DFT-PBE gives Ge3Hf3N8 [Cc] an atomic volume of 15.0 Å3/atom.
SevenNet-0 (machine-learned potential) gives Mg3ZnSi2O8 [R-3m] (+2.4% biaxial strain in the (0001) plane) an atomic volume of 10.1 Å3/atom.
CHGNet 0.3.0 (machine-learned potential) predicts that Hf<sub>2</sub>InSc<sub>2</sub>N<sub>5</sub> [R-3m] (at 6 GPa) has an atomic volume of 12.4 Å3/atom.
DFT (r2SCAN) gives RuTaBa<sub>2</sub>O<sub>6</sub> [P4/mmm] (-1% uniaxial strain along [100]) an atomic volume of 13.4 Å3/atom.